r2SCAN gives a lithium-for-gallium substitution (Li(Ga)) in Nb4GaC2P in P-6m2, #187 (1 in 4) a density of states within about 0.4 eV of the Fermi level of 0.346 states/eV per atom.